Simulation summary

| crystal | symmetry | system | theory | formation energy E$_f$ [eV] |
|---|---|---|---|---|
| Zr$_4$SiC$_3$ | No. 194 | neutral C-site vacancy (V$_{C}$), C-rich growth conditions | r2SCAN | 2.04 |